Relaxed structures from a DFT study of these cases:
- C on O's site with added H near the interface of amorphous HfO2 on amorphous InGa3Zn2O8
- C on O's site near the interface of amorphous HfO2 on amorphous InGa3Zn2O8

They can include metastable forms and reference structures, such as a clean host or a free molecule. Learned potentials proposed many of the starting structures, and made any amorphous part.

A periodic cell (CGa30Hf40In10O159Zn20, charge +2), relaxed in HSE06:
260
Lattice="11 0 0 0 11 0 0 0 25.96" pbc="T T T"
O 8.195 1.527 0.029
O 6.21 8.415 0.011
Ga 0.832 4.91 0.104
O 0.623 1.359 0.452
Ga 1.786 9.471 0.589
O 4.218 0.041 0.728
Zn 4.68 1.946 0.753
O 4.455 5.829 0.769
O 10.256 5.954 0.922
O 0.295 8.356 0.918
O 3.389 8.536 0.945
In 9.803 2.434 1.119
O 7.735 9.951 1.26
Zn 7.311 0.821 1.639
O 1.776 5.663 1.577
O 7.171 5.861 1.672
Zn 7.019 8.038 1.785
In 9.767 9.805 1.821
Zn 5.628 4.689 1.994
O 3.188 2.2 2.109
O 1.322 10.486 2.065
Ga 1.48 1.365 2.182
Ga 0.465 6.893 2.224
Ga 4.43 9.919 2.217
O 6.081 2.706 2.259
O 0.621 3.13 2.345
O 8.946 7.792 2.408
O 9.324 0.872 2.531
Zn 2.522 4.017 2.5
Ga 8.853 5.767 2.524
In 3.428 6.871 2.46
O 9.059 3.826 2.668
O 5.832 0.133 2.929
O 5.18 8.179 2.862
O 1.681 7.953 3.11
O 4.179 4.906 3.315
Zn 4.686 1.857 3.394
Zn 7.574 3.027 3.577
O 10.596 5.915 3.551
Ga 10.877 4.108 3.725
Ga 1.47 9.699 3.81
O 3.44 10.174 3.827
O 10.377 9.655 3.927
O 1.145 0.95 4.109
O 8.181 6.05 4.34
Ga 6.827 10.607 4.364
O 1.891 4.218 4.524
In 9.115 7.941 4.537
In 10.077 0.749 4.6
O 7.154 8.849 4.57
Ga 5.47 7.933 4.695
O 3.317 6.87 4.76
O 7.99 0.915 5.022
O 3.904 1.805 5.131
O 10.379 2.949 5.081
O 6.581 3.614 5.062
Ga 3.51 5.104 5.074
In 1.851 2.391 5.493
Ga 7.166 5.25 5.598
Ga 3.974 10.743 5.562
O 5.772 6.431 5.693
O 1.566 9.301 5.663
O 5.785 10.973 5.859
Ga 2.724 7.965 6.085
O 4.479 8.735 6.141
Zn 5.095 2.962 6.176
O 9.581 8.048 6.527
O 10.389 0.223 6.66
Ga 7.15 0.883 6.718
O 3.936 4.432 6.747
Ga 10.272 3.604 6.81
Zn 10.984 9.352 6.816
O 10.492 5.394 6.973
O 2.051 1.008 7.106
C 2.76 10.984 7.113
O 1.069 3.364 7.314
O 7.949 5.131 7.276
Zn 5.505 7.417 7.356
O 6.259 2.233 7.538
Ga 9.153 6.593 7.596
O 2.082 7.197 7.604
O 9.109 2.481 7.69
Zn 1.197 5.439 7.833
O 7.913 10.816 8.04
O 7.325 7.569 8.14
Ga 9.621 0.741 8.216
In 7.614 3.586 8.716
Ga 4.112 4.62 8.744
O 0.502 9.555 8.709
O 4.512 6.612 8.803
Zn 1.669 2.451 8.884
Ga 7.691 9.178 8.888
Ga 2.267 10.176 8.873
O 3.677 2.81 9.061
Zn 5.341 1.742 9.198
O 10.088 6.801 9.242
Ga 2.773 7.25 9.389
O 5.898 4.561 9.476
O 2.386 5.325 9.506
O 3.476 9.004 9.617
O 1.86 0.645 9.897
O 9.758 0.9 10.035
Ga 10.779 8.473 10.01
O 7.04 2.055 10.146
In 6.229 6.568 10.109
O 9.019 9.191 10.173
O 6.393 8.917 10.263
O 4.625 0.507 10.409
O 8.786 4.103 10.475
O 1.359 7.624 10.622
O 1.106 3.016 10.684
Ga 9.487 5.801 10.702
Ga 4.778 9.747 10.76
Zn 0.377 0.264 11.032
Ga 8.169 0.895 11.022
In 3.172 1.877 11.131
O 8.02 6.804 11.106
Ga 1.8 4.69 11.314
O 3.499 3.913 11.627
Zn 7.287 3.464 11.664
O 10.944 5.196 11.661
Ga 7.904 8.746 11.671
O 5.049 6.604 11.826
O 0.111 9.454 11.844
In 10.304 3.023 12.044
O 7.588 10.603 12.176
O 8.345 2.009 12.517
Ga 4.647 4.98 12.499
Ga 1.137 7.903 12.498
O 4.657 9.337 12.479
O 0.013 1.153 12.742
O 2.099 6.189 12.824
O 2.876 0.853 12.892
O 6.17 4.084 12.98
Zn 5.721 7.883 13.224
O 1.242 3.561 13.304
O 10.584 7.266 13.377
O 7.615 8.152 13.35
Zn 10.41 10.316 13.443
Zn 3.452 10.114 13.652
O 9.684 4.1 13.803
Hf 0.26 5.387 13.853
O 2.11 8.528 14.034
Hf 7.397 0.72 14.104
Hf 1.567 1.781 14.091
O 4.266 5.167 14.351
Zn 8.936 7.358 14.531
O 5.722 1.964 14.725
Hf 3.156 6.839 14.721
O 8.944 10.617 14.691
Hf 5.712 3.956 15.043
O 4.914 7.837 14.974
O 0.565 10.761 15.024
O 8.449 2.051 15.339
O 6.11 10.548 15.265
O 1.651 5.576 15.368
O 3.014 2.344 15.478
O 3.276 10.502 15.531
O 7.317 4.977 15.588
O 10.07 5.855 15.594
O 0.379 2.156 15.725
Hf 9.118 4.003 15.81
Hf 9.943 0.794 16.082
Hf 4.584 0.91 16.113
O 7.948 7.82 16.144
Hf 1.549 9.397 16.167
Hf 6.16 8.793 16.418
O 2.682 7.624 16.595
O 10.972 8.039 16.683
O 5.383 3.948 17.04
Hf 1.811 2.941 17.121
O 10.937 4.056 17.064
Hf 0.647 6.127 17.057
O 10.136 10.331 17.471
O 5.938 1.191 17.595
O 5.479 7.153 17.568
O 8.434 4.233 17.73
Hf 9.123 8.45 17.722
Hf 6.839 5.572 17.797
O 3.485 1.832 17.868
O 9.524 1.79 17.858
O 4.929 9.691 17.883
O 7.483 9.655 17.863
O 2.142 10.03 17.9
O 2.149 4.777 18.002
Hf 3.673 8.05 18.423
O 1.049 1.732 18.538
O 8.233 6.809 18.679
Hf 5.253 2.809 18.785
Hf 10.046 3.609 18.907
O 10.746 5.727 18.913
O 1.653 7.485 18.992
Hf 10.066 0.383 19.224
Hf 6.386 10.906 19.163
Hf 2.659 0.468 19.301
O 6.106 4.706 19.441
O 10.12 8.407 19.529
O 3.819 6.394 19.626
O 6.886 2.073 19.798
Hf 1.762 5.59 19.9
O 4.607 0.918 19.977
O 3.271 9.389 20.078
O 8.334 10.78 20.062
O 0.767 10.756 20.166
O 0.725 3.866 20.329
O 8.875 4.5 20.306
O 9.886 2.033 20.431
O 4.166 3.427 20.416
Hf 9.437 6.497 20.436
Hf 0.954 8.745 20.475
O 6.102 9.741 20.878
O 2.355 1.555 21.138
Hf 4.706 5.32 21.147
Hf 7.534 3.288 21.246
O 0.38 6.788 21.272
O 8.027 7.688 21.314
Hf 0.56 2.256 21.517
O 2.64 5.615 21.732
Hf 8.042 9.643 21.753
Hf 4.361 9.055 21.854
O 10.2 9.472 21.908
Hf 4.201 1.996 21.968
O 6.59 4.929 21.988
O 5.241 7.182 21.98
O 2.259 8.459 22.125
O 6.196 2.172 22.526
O 9.087 5.753 22.524
O 4.247 10.973 22.551
O 8.677 2.796 22.881
O 4.189 3.962 22.871
Hf 7.172 6.707 22.923
Hf 1.607 6.802 23.04
O 0.505 3.444 23.128
O 0.393 0.945 23.26
O 7.014 8.768 23.391
O 8.576 10.782 23.445
Hf 10.586 10.171 23.686
Hf 9.689 4.33 23.771
O 0.354 8.267 23.991
O 4.203 8.931 24.022
O 3.178 1.73 24.069
Hf 7.121 2.269 24.383
O 3.049 6.368 24.413
O 0.247 5.833 24.468
O 5.723 6.008 24.473
Hf 3.918 10.863 24.567
Hf 1.271 2.157 24.691
Hf 4.098 4.532 24.71
O 8.36 6.882 24.748
O 6.083 0.368 24.797
O 8.01 4.067 24.911
O 1.926 10.393 24.994
Hf 7.438 9.879 25.061
O 5.446 3.119 25.398
Hf 10.146 7.424 25.353
Hf 4.555 7.491 25.383
O 9.526 9.473 25.406
O 10.649 3.527 25.521
O 2.305 3.848 25.477
Zn 7.222 5.594 25.743

A periodic cell (CGa30Hf40In10O159Zn20, charge +2), relaxed in HSE06:
260
Lattice="11 0 0 0 11 0 0 0 25.96" pbc="T T T"
O 8.157 1.635 0.101
Ga 0.886 4.906 0.127
O 0.83 1.378 0.33
Ga 1.825 9.452 0.535
O 4.17 0.275 0.571
Zn 4.333 2.21 0.676
O 4.467 5.892 0.798
O 0.354 8.394 0.95
O 10.285 5.96 0.956
O 3.513 8.649 1.02
In 9.796 2.468 1.097
Zn 6.786 0.897 1.316
O 7.692 10.126 1.306
O 1.806 5.673 1.591
O 7.168 5.82 1.624
Zn 7.013 8.144 1.704
In 9.716 9.832 1.744
Zn 5.59 4.728 2.024
O 1.923 10.504 2.062
Ga 1.286 1.322 2.17
O 3.085 2.238 2.208
O 5.99 2.76 2.209
Ga 0.528 6.883 2.234
Ga 3.973 10.262 2.158
O 10.272 0.793 2.295
O 0.586 3.198 2.335
O 8.925 7.812 2.29
Ga 8.837 5.792 2.403
Zn 2.475 4.066 2.589
O 9.026 3.861 2.697
In 3.558 6.955 2.661
O 5.569 0.142 2.793
O 5.436 7.903 2.924
O 1.74 7.918 3.138
Zn 4.66 1.956 3.384
O 4.137 4.971 3.416
Zn 7.551 2.854 3.564
O 10.495 5.979 3.589
Ga 10.768 4.103 3.724
O 10.514 9.592 3.799
Ga 1.53 9.661 3.888
O 8.073 1.004 4.003
O 3.471 10.003 3.986
Ga 6.869 10.643 4.029
O 1.197 0.813 4.159
O 7.903 6.257 4.278
Ga 6.397 7.524 4.389
In 10.074 0.693 4.52
In 9.399 7.905 4.454
O 7.512 8.997 4.492
O 1.836 4.189 4.594
O 6.51 3.645 4.986
O 3.21 6.868 5.028
O 10.349 2.899 5.054
O 3.891 1.784 5.177
Ga 3.411 5.11 5.193
In 1.857 2.296 5.409
Ga 3.98 10.87 5.527
O 5.877 10.943 5.542
Ga 7.118 5.2 5.638
O 1.493 9.255 5.73
O 5.836 6.544 5.809
Zn 5.171 2.933 6.223
Ga 2.607 7.946 6.313
O 10.166 0.068 6.547
O 9.71 7.818 6.478
Ga 10.405 3.385 6.849
O 3.985 4.382 6.794
Zn 10.943 9.301 6.884
O 4.168 8.819 6.953
Ga 6.443 0.283 7.213
O 1.021 2.536 7.234
O 8.024 5.011 7.206
O 10.637 5.139 7.166
C 3.869 10.173 7.397
Zn 5.5 7.46 7.454
O 6.239 2.074 7.553
Ga 9.195 6.437 7.582
O 9.149 2.424 7.739
O 1.967 7.299 7.89
Ga 9.495 0.659 8.137
O 4.976 10.6 8.143
O 7.875 10.589 8.1
O 7.373 7.421 8.216
Zn 0.889 5.774 8.419
In 7.613 3.455 8.673
O 0.55 9.605 8.734
Ga 4.107 4.592 8.772
Ga 2.393 10.136 8.805
O 4.509 6.552 8.892
Zn 1.727 2.428 8.954
Ga 7.721 9.001 9.024
O 3.682 2.792 9.108
O 10.155 6.7 9.226
Zn 5.262 1.641 9.288
O 5.941 4.49 9.456
O 2.387 5.295 9.647
Ga 2.848 7.255 9.578
O 1.983 0.613 9.839
O 9.742 0.756 9.971
O 3.396 9.003 9.953
O 7.068 1.949 10.104
Ga 10.863 8.53 10.075
In 6.244 6.472 10.17
O 9.076 9.043 10.264
O 6.416 8.821 10.377
O 8.789 4.041 10.47
O 1.099 2.951 10.709
Ga 9.488 5.744 10.719
O 1.295 7.524 10.701
O 4.788 0.587 10.806
Ga 4.83 9.772 10.861
Zn 0.432 0.302 10.956
Ga 8.199 0.815 11.02
In 3.183 1.817 11.235
O 8.036 6.726 11.158
Ga 1.806 4.595 11.425
Zn 7.22 3.374 11.589
O 3.516 3.838 11.705
O 10.939 5.152 11.683
Ga 7.93 8.655 11.766
O 5.027 6.557 11.861
O 0.201 9.492 11.868
In 10.234 3.023 12.042
O 7.681 10.522 12.208
O 8.297 1.965 12.506
Ga 4.651 4.934 12.549
Ga 1.134 7.896 12.555
O 4.758 9.339 12.593
O 10.967 1.159 12.687
O 2.756 0.76 12.944
O 2.117 6.168 12.888
O 6.21 4.069 12.965
O 1.251 3.562 13.277
Zn 5.718 7.817 13.275
O 10.581 7.246 13.402
O 7.616 8.054 13.434
Zn 10.396 10.351 13.41
Zn 3.46 10.076 13.68
O 9.686 4.084 13.825
Hf 0.264 5.372 13.875
Hf 7.375 0.688 14.096
Hf 1.485 1.763 14.097
O 2.108 8.502 14.093
O 4.316 5.127 14.404
Zn 8.923 7.245 14.601
O 5.682 1.942 14.716
O 8.945 10.602 14.688
Hf 3.165 6.79 14.758
Hf 5.814 3.936 15.033
O 4.913 7.793 15.03
O 0.577 10.819 15.041
O 8.387 2.027 15.342
O 6.113 10.533 15.282
O 1.667 5.514 15.4
O 2.919 2.266 15.493
O 7.407 4.959 15.586
O 10.104 5.822 15.625
O 3.298 10.45 15.569
O 0.226 2.26 15.663
Hf 9.202 3.928 15.845
Hf 9.914 0.788 16.072
Hf 4.578 0.892 16.12
O 7.931 7.743 16.217
Hf 1.55 9.401 16.166
Hf 6.168 8.785 16.436
O 2.65 7.589 16.62
O 10.969 8.038 16.685
O 5.436 3.969 17.023
Hf 1.807 2.957 17.12
O 10.982 4.07 17.126
Hf 0.691 6.145 17.081
O 10.168 10.333 17.461
O 5.954 1.207 17.583
O 5.487 7.169 17.606
O 8.47 4.25 17.745
Hf 9.141 8.452 17.74
O 9.527 1.811 17.843
Hf 6.89 5.602 17.771
O 7.512 9.676 17.849
O 3.506 1.864 17.873
O 4.948 9.712 17.891
O 2.17 9.995 17.914
O 2.195 4.778 18.022
Hf 3.681 8.068 18.425
O 1.055 1.689 18.485
O 8.264 6.819 18.714
Hf 5.285 2.836 18.762
Hf 10.059 3.629 18.93
O 10.777 5.746 18.935
O 1.67 7.492 19.011
Hf 10.119 0.403 19.194
Hf 6.423 10.931 19.154
Hf 2.698 0.467 19.286
O 6.146 4.732 19.428
O 10.148 8.432 19.54
O 3.834 6.414 19.632
O 6.912 2.093 19.791
Hf 1.796 5.6 19.913
O 4.641 0.933 19.965
O 8.383 10.804 20.042
O 3.304 9.399 20.091
O 0.806 10.779 20.166
O 0.768 3.86 20.304
O 8.91 4.519 20.338
O 9.914 2.043 20.42
O 4.202 3.453 20.398
Hf 9.476 6.516 20.448
Hf 0.986 8.769 20.489
O 6.155 9.764 20.866
O 2.389 1.575 21.099
Hf 4.748 5.342 21.124
Hf 7.548 3.311 21.243
O 0.412 6.809 21.288
O 8.074 7.723 21.314
Hf 0.588 2.257 21.494
O 2.672 5.646 21.749
Hf 8.111 9.674 21.731
Hf 4.418 9.073 21.849
Hf 4.227 2.017 21.939
O 10.275 9.499 21.912
O 6.626 4.962 21.989
O 5.29 7.205 21.955
O 2.285 8.494 22.15
O 6.215 2.204 22.529
O 9.118 5.796 22.534
O 4.313 10.995 22.522
O 4.224 3.998 22.845
O 8.685 2.825 22.886
Hf 7.2 6.752 22.912
Hf 1.63 6.835 23.048
O 0.502 3.494 23.073
O 0.444 0.968 23.23
O 7.051 8.821 23.353
O 8.659 10.789 23.447
Hf 10.663 10.189 23.695
Hf 9.714 4.363 23.76
O 3.192 1.747 23.981
O 0.336 8.258 24
O 4.28 8.953 24.024
Hf 7.115 2.34 24.383
O 3.074 6.456 24.439
O 0.282 5.848 24.51
O 5.737 6.074 24.461
Hf 3.908 10.881 24.518
Hf 1.319 2.236 24.622
Hf 4.137 4.632 24.657
O 8.39 6.925 24.749
O 6.168 0.415 24.823
O 8.035 4.114 24.901
O 1.941 10.279 24.895
Hf 7.489 9.907 25.017
O 5.423 3.185 25.366
Hf 10.165 7.434 25.388
O 10.683 3.544 25.516
O 2.379 3.883 25.456
Hf 4.584 7.543 25.453
O 9.555 9.503 25.453
Zn 7.215 5.628 25.713
O 6.292 8.447 25.902

A periodic cell (CGa30Hf40In10O159Zn20, charge +1, net moment 1 μB), relaxed in HSE06:
260
Lattice="11 0 0 0 11 0 0 0 25.96" pbc="T T T"
O 8.218 1.381 -0.002
O 6.154 8.478 0.025
Ga 0.839 4.889 0.123
O 0.633 1.325 0.421
Ga 1.806 9.434 0.55
O 4.197 0.01 0.693
Zn 4.758 1.895 0.759
O 4.46 5.802 0.805
O 0.393 8.262 0.797
O 10.27 5.865 0.86
O 3.392 8.512 0.973
In 9.796 2.411 1.11
O 7.886 9.722 1.306
Zn 7.432 0.633 1.611
O 1.758 5.611 1.626
O 7.222 5.967 1.723
Zn 7.018 7.971 1.76
In 9.927 9.754 1.845
O 1.196 10.428 2.016
O 3.176 2.125 2.06
Zn 5.632 4.732 2.072
Ga 1.47 1.313 2.17
O 6.008 2.752 2.218
Ga 4.428 9.862 2.164
Ga 0.344 6.867 2.254
O 0.603 3.027 2.37
Zn 2.564 3.939 2.418
O 9.326 0.811 2.506
O 8.852 3.727 2.46
O 9.432 7.651 2.472
Ga 8.933 5.602 2.576
In 3.332 6.826 2.564
O 5.898 0.067 2.797
O 5.13 8.1 2.876
O 1.598 7.949 3.1
Zn 4.698 1.874 3.346
O 4.099 4.874 3.359
Zn 7.562 2.914 3.574
O 10.681 5.653 3.558
O 3.425 10.162 3.743
Ga 1.442 9.703 3.824
Ga 0.198 3.959 3.918
O 10.366 9.692 3.996
O 1.155 0.824 4.118
Ga 6.901 10.57 4.242
O 8.249 6.06 4.33
O 7.28 8.796 4.345
In 9.237 7.915 4.542
In 10.053 0.78 4.611
Ga 5.627 7.923 4.646
O 1.942 3.769 4.672
O 2.941 6.61 4.862
O 7.938 0.93 4.975
O 6.579 3.655 4.992
O 4.121 1.766 5.094
O 10.183 2.936 5.055
Ga 3.368 4.9 5.143
Ga 3.993 10.539 5.524
Ga 7.217 5.238 5.556
O 5.819 6.429 5.647
O 1.575 9.254 5.643
In 2.109 1.809 5.733
O 5.853 10.702 5.747
O 4.427 8.596 5.994
Ga 2.641 7.862 6.103
Zn 5.173 2.972 6.188
O 9.7 7.946 6.533
O 10.388 0.21 6.649
Ga 7.027 0.774 6.68
Ga 10.446 3.428 6.82
O 4.002 4.411 6.816
Zn 0.032 9.37 6.818
O 10.649 5.209 7.139
C 3.203 0.171 7.227
O 7.998 5.152 7.238
O 1.069 2.7 7.278
Zn 5.499 7.387 7.306
O 6.396 2.262 7.488
Ga 9.247 6.496 7.559
O 4.304 0.675 7.719
O 9.202 2.496 7.783
O 2.016 7.395 7.753
O 7.912 10.794 8.003
O 7.294 7.581 8.14
Ga 9.623 0.738 8.217
Zn 0.947 5.84 8.335
In 7.654 3.587 8.676
O 0.473 9.718 8.727
Ga 2.24 10.382 8.746
Ga 4.117 4.691 8.761
O 4.5 6.689 8.801
Ga 7.676 9.187 8.882
Zn 1.708 2.547 9.02
Zn 5.286 1.705 9.127
O 3.681 2.933 9.226
O 10.195 6.795 9.217
O 5.944 4.632 9.438
Ga 2.845 7.427 9.461
O 2.396 5.452 9.625
O 3.463 9.201 9.601
O 1.945 0.745 9.982
Ga 10.817 8.617 10.046
O 9.742 0.875 10.053
O 7.04 2.094 10.098
In 6.252 6.624 10.073
O 9.023 9.175 10.156
O 6.387 8.98 10.283
O 8.79 4.152 10.495
O 4.846 0.656 10.702
O 0.992 3.153 10.704
Ga 9.488 5.853 10.708
O 1.369 7.74 10.656
Ga 4.769 9.86 10.774
Ga 8.143 0.939 11.011
Zn 0.41 0.386 11.051
O 8.037 6.862 11.083
In 3.304 1.926 11.22
Ga 1.784 4.745 11.398
Zn 7.207 3.485 11.59
O 10.928 5.333 11.711
Ga 7.895 8.79 11.666
O 3.461 3.95 11.754
O 5.052 6.644 11.788
O 0.113 9.549 11.864
In 10.231 3.111 12.034
O 7.624 10.635 12.187
O 8.285 2.062 12.513
Ga 4.66 5.046 12.509
Ga 1.125 7.989 12.536
O 4.556 9.326 12.463
O 10.969 1.248 12.763
O 2.826 0.901 12.947
O 2.088 6.278 12.866
O 6.177 4.137 12.971
Zn 5.684 7.935 13.204
O 1.217 3.664 13.314
O 7.578 8.177 13.337
O 10.575 7.371 13.441
Zn 10.385 10.4 13.444
Zn 3.438 10.17 13.675
O 9.663 4.163 13.818
Hf 0.227 5.47 13.882
Hf 7.384 0.771 14.095
Hf 1.518 1.88 14.088
O 2.09 8.589 14.086
O 4.286 5.23 14.368
Zn 8.91 7.433 14.531
O 5.701 2.009 14.709
Hf 3.145 6.881 14.736
O 8.921 10.654 14.699
Hf 5.728 4.001 15.036
O 4.902 7.89 14.972
O 0.545 10.807 15.046
O 8.432 2.088 15.344
O 6.097 10.59 15.264
O 1.641 5.616 15.386
O 2.974 2.384 15.495
O 7.325 5.014 15.607
O 10.065 5.89 15.632
O 3.282 10.535 15.564
O 0.332 2.212 15.725
Hf 9.13 4.03 15.828
Hf 9.922 0.821 16.09
Hf 4.573 0.963 16.109
O 7.936 7.854 16.145
Hf 1.537 9.432 16.167
Hf 6.145 8.829 16.416
O 2.674 7.651 16.61
O 10.97 8.07 16.701
O 5.386 3.947 17.03
Hf 1.797 2.959 17.14
O 10.94 4.083 17.093
Hf 0.655 6.163 17.084
O 10.121 10.351 17.477
O 5.93 1.199 17.596
O 5.473 7.168 17.557
O 8.428 4.248 17.743
Hf 9.115 8.465 17.73
Hf 6.836 5.595 17.798
O 9.513 1.81 17.869
O 3.481 1.855 17.881
O 4.93 9.695 17.907
O 7.478 9.675 17.864
O 2.136 10.035 17.914
O 2.16 4.792 18.013
Hf 3.67 8.062 18.431
O 1.039 1.721 18.536
O 8.229 6.822 18.684
Hf 5.258 2.819 18.788
Hf 10.036 3.623 18.922
O 10.74 5.735 18.93
O 1.645 7.483 18.992
Hf 10.071 0.396 19.228
Hf 6.384 10.911 19.173
Hf 2.67 0.465 19.305
O 6.086 4.731 19.433
O 10.118 8.407 19.532
O 3.822 6.418 19.649
O 6.893 2.084 19.797
Hf 1.764 5.591 19.91
O 4.619 0.914 19.976
O 3.27 9.397 20.084
O 8.339 10.785 20.067
O 0.769 10.766 20.179
O 0.732 3.857 20.318
O 8.871 4.51 20.328
O 9.879 2.043 20.441
O 4.184 3.417 20.431
Hf 9.442 6.498 20.452
Hf 0.952 8.748 20.485
O 6.112 9.72 20.872
O 2.373 1.553 21.133
Hf 4.721 5.311 21.152
Hf 7.549 3.267 21.268
O 0.388 6.775 21.273
O 8.03 7.666 21.333
Hf 0.573 2.24 21.51
O 2.649 5.583 21.732
Hf 8.054 9.627 21.746
Hf 4.367 9.029 21.862
O 10.217 9.457 21.886
Hf 4.211 1.984 21.985
O 6.603 4.908 21.998
O 5.256 7.158 22.005
O 2.278 8.43 22.11
O 6.215 2.14 22.528
O 4.27 10.947 22.54
O 9.092 5.744 22.572
O 8.691 2.769 22.892
O 4.21 3.954 22.883
Hf 7.18 6.686 22.961
Hf 1.63 6.771 23.043
O 0.521 3.429 23.11
O 0.408 0.933 23.243
O 7.028 8.754 23.394
O 8.595 10.759 23.422
Hf 10.617 10.148 23.672
Hf 9.713 4.291 23.786
O 0.357 8.227 23.927
O 3.196 1.704 24.041
O 4.198 8.892 24.023
Hf 7.139 2.209 24.388
O 0.277 5.794 24.445
O 3.07 6.341 24.419
O 5.753 5.986 24.522
Hf 3.936 10.83 24.556
Hf 1.29 2.136 24.686
Hf 4.128 4.501 24.731
O 6.108 0.311 24.793
O 8.335 6.899 24.798
O 8.042 4.009 24.954
O 1.932 10.361 24.955
Hf 7.487 9.828 25.057
Hf 10.181 7.385 25.321
O 5.47 3.06 25.352
Hf 4.548 7.459 25.424
O 9.576 9.449 25.362
O 10.683 3.479 25.503
O 2.326 3.828 25.487
Zn 7.276 5.542 25.797
